{"compound": "LuSc2Tc", "space_group": "Fm-3m", "method": "r²SCAN+rVV10", "ρ_calc [g/cm3]": 7.46, "E_coh [eV/atom]": 4.86, "D(EF) [per eV per atom]": 1.03}
{"compound": "rhombohedral CuTiS2", "space_group": "R3m", "method": "DFT (r2SCAN)", "ρ_calc [g/cm3]": 4.45, "E_hull (compound itself excluded from the hull) [meV atom⁻¹]": 77, "E_coh [eV/atom]": 4.73, "D(EF) [per eV per atom]": 0.52}
{"compound": "antifluorite Rb2Se", "space_group": "Fm-3m", "measured": "density = 3.16 g/cm³ (cubic), cohesive energy = 2.78 eV per atom (heats of formation)", "method": "r²SCAN+rVV10", "ρ_calc [g/cm3]": 3.27, "E_hull (compound itself excluded from the hull) [meV atom⁻¹]": -161, "E_coh [eV/atom]": 2.72}
{"compound": "orthorhombic Rb2Cu2GeS4", "space_group": "C222", "method": "rev-vdW-DF2", "ρ_calc [g/cm3]": 4.14, "E_hull (compound itself excluded from the hull) [meV atom⁻¹]": 44}